Computed values

We ran LDA on As2Hf2SbZn [P-4m2] and found that its energy of formation is -0.64 eV/atom. We ran PBEsol on N5Th4Ti [Immm] and found that its energy of formation is -1.66 eV/atom. When FeB [P-6m2] is calculated with r2SCAN, the energy of formation is 0.06 eV/atom. In the lab, FeB (orthorhombic, Pnma) shows a formation enthalpy of -71.1 kJ/mol (298.15 K). When Ag2In2S3Te [C2] is calculated with r²SCAN+rVV10, the energy of formation is -0.48 eV/atom. We ran r2SCAN on BPd2 [Pbcn] and found that its energy of formation is -0.27 eV/atom. We ran HSE06+D3 on BrSSc [R3m] and found that its energy of formation is -2.03 eV/atom. We ran r2SCAN on Cs2PbS3 [P-1] and found that its energy of formation is -0.94 eV/atom. We ran r2SCAN on Ba8MgNb4O24Sc3 [Pm-3m] and found that its energy of formation is -3.30 eV/atom. We ran r2SCAN on C6Hf5Ti [P-3m1] and found that its energy of formation is -1.04 eV/atom. We ran r²SCAN+rVV10 on Ba9Hg2Te9 [I4/mmm] and found that its energy of formation is -1.87 eV/atom. We ran r2SCAN on CeK2O3 [C2/m] and found that its energy of formation is -2.64 eV/atom. We ran r²SCAN+rVV10 on N36Sb3Tl [P1] and found that its energy of formation is 0.60 eV/atom. When In2O11Ti5 [P21/m] is calculated with r²SCAN+U+rVV10, the energy of formation is -2.82 eV/atom. When Sn4Se3S5 [Cm] is calculated with r²SCAN+rVV10, the energy of formation is -0.48 eV/atom. When CsLa2PS2 [P-3m1] is calculated with r²SCAN+rVV10, the energy of formation is -2.07 eV/atom. When La4N3O [Pm-3m] is calculated with r2SCAN, the energy of formation is -1.96 eV/atom.